DFT results

Formula; Space group; System; observed; Theory; Remark; Calculated band-gap energy [eV]
monoclinic NbO5Ta; #10; -; -; PBE; -; 2.51
PtSSe; -; 2D sheet, +1% biaxial strain in its plane; -; GFN1-xTB (tight binding); -; 1.22
GaAlN2; P3m1; on the lattice of InAlN2; -; r2SCAN; -; 1.99
MnS; Fm-3m; -; -; HSEsol; not the ground state; 0.00
trigonal AlAs3In2; #156; -1% uniaxial strain along [1-100]; -; r2SCAN+rVV10; -; 0.69
orthorhombic ordered HfGe0.5Si0.5O4; #35; +5.4% shear strain between [001] and [100]; -; PBE; -; 2.82
orthorhombic Si8Ta7Zr; #47; -; -; LDA; -; 0.00
BaPbF4; R-3m; -; -; PBE0@PBE; -; 6.86
RuPBr; P-6m2; at 0.5 GPa; -; rVV10; -; 0.00
tetragonal HfN4NbTi2; #99; +1.5% biaxial strain in the (100) plane; -; PW91; -; 0.00
trigonal CaO6Sb2; #162; on the lattice of PbSb2O6; unstrained CaO6Sb2 (layered structure, P-31m): band gap = 3.6 eV; HSE06; -; 4.30
Ga2S3; Cc; on the lattice of Ga2Se3; unstrained Ga2S3 (α): optical gap = 3.42 eV (77 K); HSE06@PBE; doubtful; 2.40
WMoO6; Pm; +2.4% uniaxial strain along [010], other dimensions held; -; rev-vdW-DF2; -; 1.30
cubic ordered NaIn0.5Al0.5; #216; on the lattice of Na2InGa; -; PBEsol+D3(BJ); -; 0.00
As4P3Cl3; Pc; -; -; PBE+D3(BJ); -; 0.73
tetragonal ordered W0.75Mo0.25O3; #123; at 9 GPa; -; HSE06@PBE; -; 1.86
Au3Zn; R-3m; -; -; MS2; -; 0.00
rhombohedral ordered KCl0.5Br0.5; #166; -1.5% uniaxial strain along [11-20]; -; PBEsol+D3(BJ); -; 4.33
trigonal Cd3SSeTe; #156; +1.5% biaxial strain in the (0001) plane; -; LDA; -; 0.00
rhombohedral ordered In0.5Al0.5As0.5P0.5; #160; -; -; PBE0; -; 2.20
tetragonal Al3As2Sb; #119; -1% biaxial strain in the (001) plane; -; PBEsol; -; 1.04
trigonal AsGa3Sb2; #156; -; -; HSEsol; -; 0.00
monoclinic Ge2N4Si; #11; -; -; HSE06@PBE; -; 4.25
CoAgP4; P21/c; -; -; vdW-DF-cx; -; 0.00